DFT-HSE06 predicts that a defect pair of calcium at the gallium position and indium at the gallium position in GaN (charge 0, spin 1/2, about C1 symmetry, nucleus: Ga with 4 N at 1.93 to 1.96 Å, 1.96 Å from the atom with the most spin) has a ⁶⁹Ga quadrupole coupling constant of 21.7 MHz, an EFG asymmetry (Vxx − Vyy)/Vzz of 0.26, a ∫(ρ↑ − ρ↓) dV over the atom's Voronoi cell of -0.008 electrons, an atomic s spin population ρs (PAW sphere) of -0.005 electrons, a p-projected spin magnetization within the atom's PAW sphere of -0.012 electrons and an atomic d spin population ρd (PAW sphere) of 0.008 electrons.